Calculated properties

Calculations on GaAl2PSb2 [P3m1] (keeping the GaAl2PAs2 lattice) with PBEsol yield an electronic DOS in a window of about ±0.2 eV centered on the Fermi energy of 0.078 states/eV per atom. Calculations on AgCNS [Pnnm] (-0.75% biaxial strain in the (001) plane) with LDA yield a calculated E_g^dir of 2.019 eV. Calculations on Zn7SeTe6 [R3m] with PBEsol yield a ΔE_f of -0.43 eV atom⁻¹. Calculations on LuC8 [P6/mmm] with MACE-MPA-0 (machine-learned potential) yield a ΔE_f of -0.11 eV atom⁻¹.